When Ra₂HfO₄ [P2₁/c] is calculated with DFT-HSE06, the calculated Eg is 4.67 eV.